Calculated properties

formula  symmetry  theory  volume [A^3/atom]
Sr$_2$ZrSnO$_6$  Amm2, no. 38  PBEsol  13.7